{"formula": "Rb3Pa2H2O5", "sg": "I4/mmm", "xc": "r2SCAN", "permittivity at 633 nm (ε1)": 3.7, "permittivity at 633 nm (ε2)": 0.03}
{"formula": "MnPdAl2", "sg": "P4/mmm", "xc": "r2SCAN", "permittivity at 633 nm (ε1)": 0.43, "permittivity at 633 nm (ε2)": 8.3}